O vacancy close to the Si(001)/Si$_{4}$O$_{5}$N$_{2}$ interface, 4.7 Å into the amorphous Si4O5N2 from interface 1, total charge +1, reaction: among the atoms of Si-H-Si, a step that breaks Si-H and forms N-H by r2SCAN meta-GGA (remark: one path at one site in one model; a more direct path may be much lower; not checked against measurements) -> energy barrier from the initial state to the transition state 2.87 eV
O vacancy in the vicinity of the a-InGaZnO$_{4}$/a-SiO$_{2}$ interface (model no. 2), 0.5 Å into the amorphous InGaZnO4 from interface 2, total charge 0, reaction: among the atoms of the O vacancy + H2, a step that breaks In-Si, Zn-O and H-H and forms In-O, In-O, In-O, In-H, Zn-O, Zn-O and Si-H by HISS (remark: one path at one site in one model; a more direct path may be much lower; not checked against measurements) -> energy barrier from the initial state to the transition state 1.27 eV, activation energy of the reverse reaction 2.24 eV
an O vacancy near the interface of HfO2/SiO2 on Si(001), 0.1 Å into the amorphous SiO2 from interface 3, the second interface of SiO2 with HfO2, total charge +1, reaction: H in the O vacancy → the vacancy + H on a nearby anion by HISS (remark: one path at one site in one model; not checked against measurements) -> energy barrier from the initial state to the transition state 2.30 eV, activation energy of the reverse reaction 0.27 eV, reaction energy ΔE$_{r}$ (E$_{FS}$ − E$_{IS}$) 2.03 eV
(Si2Al)≡N• dangling bond near the Si$_{3}$N$_{4}$/polar Al$_{0.25}$Ga$_{0.75}$N interfaces, 1.2 Å into the amorphous Si3N4 from interface 1, the metal face, (0001), of Al0.25Ga0.75N against Si3N4, total charge +1, reaction: N-H + H on an anion → bare N + H2 by HISS (remark: one path at one site in one model; an end point may not be fully relaxed; more than one step, with one saddle converged; a lower spin state wasn't relaxed; not checked against measurements) -> energy barrier from the initial state to the transition state 5.55 eV
regular O atom near the a-HfO$_{2}$/a-In$_{3}$GaZn$_{2}$O$_{8}$ interface, 2.0 Å into the amorphous HfO2 from interface 1, total charge +1, reaction: O-H → H on another O, sought towards the channel's middle by HSE06 hybrid DFT (remark: one path at one site in one model; a higher saddle may be missing; more than one step, with one saddle converged; not checked against measurements) -> energy barrier from the initial state to the transition state 1.17 eV
N vacancy close to the Si(001)/Si$_{2}$N$_{2}$O interface, 0.2 Å into the Si from interface 1, total charge +2, reaction: H in the N vacancy → the vacancy + H on a nearby anion by HSE06 hybrid DFT (remark: one path at one site in one model; not checked against measurements) -> energy barrier from the initial state to the transition state 2.20 eV, activation energy of the reverse reaction 1.81 eV, reaction energy ΔE$_{r}$ (E$_{FS}$ − E$_{IS}$) 0.38 eV
O vacancy in the vicinity of the a-InGaZn$_{4}$O$_{7}$/a-HfO$_{2}$ interface, 0.9 Å into the amorphous InGaZn4O7 from interface 2, total charge 0, reaction: the O vacancy + H2 → 2 H on its cations by r2SCAN meta-GGA (remark: one path at one site in one model; more than one step, with one saddle converged; not checked against measurements) -> energy barrier from the initial state to the transition state 0.37 eV, activation energy of the reverse reaction 0.73 eV
threefold-coordinated Si atom (O_3≡Si•) near the interface of SiO$_{2}$ on polar 4H-SiC faces, 4.6 Å into the amorphous SiO2 from interface 1, the Si face, (0001), of 4H-SiC against SiO2, total charge 0, reaction: Si-F + H2O → Si-OH + HF by r2SCAN meta-GGA (remark: one path at one site in one model; a higher saddle may be missing; not checked against measurements) -> energy barrier from the initial state to the transition state 1.52 eV, activation energy of the reverse reaction 1.10 eV